Formula	Space group	Case	Theory	Remark	Highest Γ-point phonon frequency [1/cm]
CsNa2As	Fm-3m	-	PBEsol	without LO-TO splitting	140
Sc2SbBi	P63/mmc	at 1 GPa	r2SCAN	without LO-TO splitting	257